Compound; Symmetry; Case; Theory; Computed electronic band gap [eV]
RuHf₂; #123; -; HSE06; 0.0
Hf₃ZrCN₃; #38; -; PBEsol; 0.0
Pt₂TaSSe₅; #156; (0001) plane strained biaxially by -1.6%; SCAN; 0.0
Al5P3BiSb; R3m; -; AM05; 0.0
In3AsS2; Immm; -; HSE06; 0.0
K₄SiCN₄; #12; -; HSE06; 2.4
Ga₅BSb₆; #25; -; HISS+SOC; 0.7
MgBaO₂; #152; -; LAK; 3.8
IrGaAl2; Cmcm; -; HSE06; 0.0
ordered AgBSe₀.₅Te₁.₅; #5; -; HSE06; 1.8
GaGeO₃; #162; at the lattice parameters of GaSiO₃; DD-RSH-CAM; 6.7
GaAl5PAs5; P3m1; +2.4% biaxial strain in the (0001) plane, other dimensions held; r2SCAN; 1.4